clean Si(001)-(2×1) surface, band of the antisymmetric deformation of SiH3 bonded to Si (mixed with the scissor of SiH2 bonded to C and Si; 2 modes per cell) at the reacting site after the step Si2H6(g) → Si2H5* + H* (at the two atoms of one dimer (bare Si and bare C)), 2.4 nm² cell
functional: r2SCAN+rVV10
remark: the product may have lower forms
harmonic wavenumber of the lowest mode in the band: 919 cm-1
harmonic wavenumber of the highest mode in the band: 927 cm-1

SiO2(101) (α-cristobalite, 4.9 single silanols/nm²), band of the rock of SiH3 bonded to O (2 modes per cell) at the reacting site before the step O-SiH3* + H2O → O-SiH2(OH)* + H2 (earlier: SiH3(NiPr2) binds at O-H and loses NiPr2 as HNiPr2), 1.6 nm² cell
functional: r2SCAN+rVV10
remark: such values missed their lab check in r2SCAN+rVV10
harmonic wavenumber of the lowest mode in the band: 732 cm-1
harmonic wavenumber of the highest mode in the band: 749 cm-1

β-Si3N4(0001) with NH2 and NH coverages of 6.0 and 6.0 nm⁻², band of the Si-N stretch of NH2 bonded to Si (mixed with the motion of the slab's own bonds; 2 modes per cell) at the reacting site before the step N-H* + SiMe3(NMe2) → N-SiMe2(NMe2)* + CH4, 1.5 nm² cell
functional: r2SCAN+rVV10
remark: such values missed their lab check in r2SCAN+rVV10
harmonic wavenumber of the lowest mode in the band: 833 cm-1
harmonic wavenumber of the highest mode in the band: 842 cm-1
harmonic wavenumber for polarization perpendicular to the surface: 842 cm-1
harmonic wavenumber for an electric field parallel to the surface: 835 cm-1

Ge(100)-2×1 saturated with one OH and one H per dimer (OH groups aligned on one side of the row), band of the antisymmetric deformation of CH3 bonded to N (mixed with the antisymmetric deformation of CH3 bonded to C; scissor of CH2 bonded to C and N; 6 modes per cell) at the reacting site after the step O-H* + Hf(NEtMe)4 → O-Hf(NEtMe)3* + HNEtMe, 1.3 nm² cell
functional: r2SCAN+rVV10
remark: the product may have lower forms
harmonic wavenumber of the lowest mode in the band: 1434 cm-1
harmonic wavenumber of the highest mode in the band: 1504 cm-1
harmonic wavenumber for polarization perpendicular to the surface: 1468 cm-1
harmonic wavenumber for an electric field parallel to the surface: 1482 cm-1